formula, space group, case, method, remark, result
C at the Σ9 (221)[1-10] symmetric tilt grain boundary in fcc Cu, -, "most stable site, one solute atom per 0.77 nm²", r²SCAN, -, distance between the carbon solute and its closest copper neighbor 1.97 angstrom; net atomic charge of the C solute (Bader) -1.01 e; Voronoi atomic volume of segregated C 8.1 Å3
bare (110) face of RuAl, -, "Si atom (in C4H11NSi; bonded to H and N, and to 2 Ru and Al of the surface) of reacted SiH3(NEt2) (split into C4H11NSi (on Al and Ru) and 2 × H (on Ru)), coverage = 1.00/nm2", r2SCAN+rVV10, other products may be lower, d_Si-H 1.50 angstrom; d_Si-N 1.85 angstrom; distance from Si to the nearest surface Ru atom 2.34 angstrom; distance from Si to the farthest surface Ru atom bonded to it 2.35 angstrom; distance from adsorbate Si to the bonded surface Al atom 2.60 angstrom; vertical position with respect to the top non-H surface atom prior to adsorption 1.9 angstrom
bond cleavage in Ta(NH2)Br5* yielding Ta(NH2)Br4* + Br* on ε-TaN(10-11) terminated by N atoms, -, -, optB88-vdW//rev-vdW-DF2, "the same calculation in rev-vdW-DF2 missed its lab check; no saddle, as the path falls straight to the products; a reactant or product has no intact minimum; further bonds break past the saddle", energy barrier of the proposed pathway from the adsorbed reactant 0.03 eV
gaseous CFI2, -, name: fluorodiiodomethyl radical, ωB97M-V//ωB97X-D3(BJ), -, adiabatic ionization energy 7.65 eV
isolated system of one neutral phosphorus atom and one neutral rhodium atom, -, "lowest state found, E(AB) − E(A) − E(B)", scalar-relativistic MP2, not checked against measurements, two-body interaction energy at 0.5 Å separation 1246.4 eV; two-body interaction energy at 0.6 Å separation 712.1 eV; two-body interaction energy at 0.7 Å separation 432.2 eV; two-body interaction energy at 0.8 Å separation 268.8 eV; two-body interaction energy at 0.9 Å separation 163.1 eV; two-body interaction energy at 1 Å separation 97.10 eV
gas-phase dissociation c-C4H7F → C4H7 (SMILES [CH]1CCC1) + F, -, parent molecule: fluorocyclobutane, CCSD(T)//ωB97X-D3(BJ), not checked against measurements, energy required to break the bond at T = 0 K 4.96 eV
AlCpCl2 adsorbed on Al/Ni-terminated NiAl(110), -, -, rev-vdW-DF2, this method missed its lab check on binding energies, adsorption free energy in the harmonic approximation at 200 °C and 10 Pa -0.36 eV; adsorption free energy in the harmonic approximation at 300 °C and 10 Pa -0.10 eV; adsorption free energy in the harmonic approximation at 400 °C and 10 Pa 0.17 eV
Cu adatom on Co(10-10), -, -, transition-state theory on RPBE, "the same calculation in r2SCAN+rVV10 missed its lab check on barriers; only a scale, as the barrier is under 3 kT", single-path hopping rate in the most favorable direction at 250 °C 3.2e+11 s⁻¹; single-path hopping rate in the most favorable direction at 400 °C 5.4e+11 s⁻¹
[SiO(H2SiO4)(OH)2]2- in aqueous media, -, "tetrahedral, singlet, ligand bound by 1 O, protonated at O ×2; ligand, in any protonation state: silicate", ωB97M-V/SMD//B3LYP-D4 with no outer waters, -, Si-O(ligand) bond order (Wiberg) 0.65; Wiberg bond index between silicon and the oxo oxygen 1.10; smallest WBI between Si and coordinated OH⁻ 0.65; max Wiberg BO for Si–hydroxo bonds 0.69
"monoclinic P21/c-phase HfO2 containing Si on 6.25% of the cation sites, with the dopants filling one cation plane and then the adjacent one, normal to the polar phase's c axis", -, "no applied stress or strain, modeled with a Hf30Si2O64 cell", r2SCAN+rVV10, not checked against measurements, "VRH bulk modulus 201 GPa; Hill average of the shear modulus, μ_H 91 GPa"
gaseous W(NMe2), -, name: (dimethylamido)tungsten, ωB97M-V//ωB97X-D3(BJ), -, "E(cation, optimized) − E(cation, neutral geometry) -0.02 eV; change in anion energy upon geometry optimization from the neutral structure -0.19 eV"
orthorhombic rhodium monosilicide, Pnma, "free-standing [001] nanowire (d = 0.47 nm), wire stoichiometry Rh4Si4, 8 atoms in the 1D unit cell", r²SCAN, -, "N_broken/N_bulk for bonds no longer than 2.89 Å in the ideal cut 50 %; undercoordinated atom fraction (as cut, before relaxation) 100 %"
8-formula-unit anatase TiO2 cell containing 1 substitutional Gd_Ti and 1 interstitial H_i, -, "most stable configuration found, cell and ions fully relaxed, P1 symmetry, ideal anatase axes (a ≤ b), single-domain response at fixed strain, T = 0 K", GGA-PBEsol, "the same calculation in r2SCAN+rVV10 missed its lab check; the cell is polar, so this may be a frozen ferroelectric's response", orientationally averaged static dielectric constant 47.5; static k-value in the a direction 40.2; b-axis static dielectric constant 76.8; c-axis static dielectric constant 25.6
one N atom replacing one O atom in amorphous In-Ga-Zn oxide (In:Ga:Zn atomic ratio 2:1:2), -, "O site originally coordinated by Ga (1.90 Å) and three Zn (2.05, 2.05 and 2.05 Å)", HSE06 (relaxed in HSE06), "a learned potential made the glass; not checked against measurements, and a related check on crystals missed; the RPA puts such levels lower in energy; one site in one model", E_c − ε(+1/-1) 0.12 eV
monoclinic Li2 N5 Ta3, C2/m, "r²SCAN geometry, b < c < a setting", LAK, -, resistivity-mean free path product ρλ in the constant-λ approximation (from the orientationally averaged conductivity) 22.6 ×10⁻¹⁶ Ω m²
a free-standing (100) film of 6 cation layers cut from antipolar orthorhombic (Pbca) ZrO2, -, "indexed on a 10.1 × 5.3 × 5.1 Å cell, with 2 NH3 taken up on each face per 27 Å² cell", r2SCAN+rVV10, not checked against measurements, "out-of-plane distance between metal-ion layers 1 and 2, numbered from each free surface and averaged over the two 2.292 angstrom; out-of-plane distance between metal-ion layers 2 and 3, numbered from each free surface and averaged over the two 2.711 angstrom; out-of-plane distance between metal-ion layers 3 and 4, numbered from each free surface and averaged over the two 2.322 angstrom"